First-principles data

Crystal  Symmetry  System  Method  Remark  Result
monoclinic zirconium(IV) oxide  -  nitrogen-lanthanum pair (NO–LaZr), charge +1, spin 1/2, on the O site with 3 Zr at a mean 2.09 Å, about C1 symmetry, nucleus: N with 1 O at 1.38 Å, 2 Zr at 2.18 to 2.31 Å and 1 La at 2.94 Å, part of the defect and with the most spin  r²SCAN on HSE06 geometries  -  quadrupole coupling eQVzz/h of ¹⁴N -6.66 MHz; net spin on the atom (in its Voronoi cell) 0.757 electrons
cubic boron nitride  -  vacancy-silicon pair (VB–SiB), charge -1, spin 1/2, about Cs symmetry, nucleus: N with 3 B at 1.52 Å, with the most spin  r²SCAN on HSE06 geometries  -  quadrupole coupling eQVzz/h of ¹⁴N 2.48 MHz; net spin on the atom (in its Voronoi cell) 0.669 electrons
wurtzite gallium mononitride  P6$_{3}$mc, no. 186  platinum substitutional on gallium (PtGa), charge -1, spin 1, about C3v symmetry, nucleus: N with 4 Ga at 1.93 to 1.96 Å, 4.96 Å from the atom with the most spin, mean of 6 alike  r²SCAN on HSE06 geometries  -  quadrupole coupling eQVzz/h of ¹⁴N -0.14 MHz; net spin on the atom (in its Voronoi cell) 0.011 electrons
wurtzite aluminium nitride  P6$_{3}$mc, no. 186  hafnium-boron pair (HfAl–BAl), charge 0, spin 1/2, about C1 symmetry, nucleus: N with 1 B at 1.58 Å, 2 Al at 1.94 to 1.95 Å and 1 Hf at 2.09 Å, 2.09 Å from the atom with the most spin  r²SCAN on HSE06 geometries  -  quadrupole coupling eQVzz/h of ¹⁴N -1.59 MHz; net spin on the atom (in its Voronoi cell) 0.063 electrons
beta-Si3N4  P63/m  Al on Si's site next to B on Si's site, charge -1, spin 1/2, about Cs symmetry, nucleus: N with 3 Si at 1.73 to 1.75 Å, 2.84 Å from the atom with the most spin, mean of 2 alike  r²SCAN on HSE06 geometries  -  quadrupole coupling eQVzz/h of ¹⁴N -1.64 MHz; net spin on the atom (in its Voronoi cell) 0.071 electrons
cubic diamond (carbon)  -  nitrogen-beryllium pair (NC–BeC), charge 0, spin 1/2, about Cs symmetry, nucleus: N with 3 C at 1.50 to 1.51 Å and 1 Be at 1.62 Å, part of the defect, 2.75 Å from the atom with the most spin  r²SCAN on HSE06 geometries  -  quadrupole coupling eQVzz/h of ¹⁴N -5.21 MHz; net spin on the atom (in its Voronoi cell) 0.004 electrons
anatase (titanium(IV) oxide)  -  yttrium-nitrogen pair (YTi–NO), charge +1, spin 1/2, about Cs symmetry, nucleus: N with 1 O at 1.34 Å, 2 Ti at 1.98 to 2.13 Å and 1 Y at 2.42 Å, part of the defect and with the most spin  PBEsol on HSE06 geometries  the sign means little, as η is near 1  quadrupole coupling eQVzz/h of ¹⁴N -4.29 MHz
diamond cubic elemental silicon  Fd$\bar{3}$m, no. 227  selenium-nitrogen pair (SeSi–NSi), charge 0, spin 1/2, about C3v symmetry, nucleus: N with 3 Si at 1.83 Å, part of the defect, 4.56 Å from the atom with the most spin  r²SCAN on HSE06 geometries  the cell is far too small for this state; sensitive to the k-mesh  quadrupole coupling eQVzz/h of ¹⁴N -3.35 MHz; net spin on the atom (in its Voronoi cell) 0.017 electrons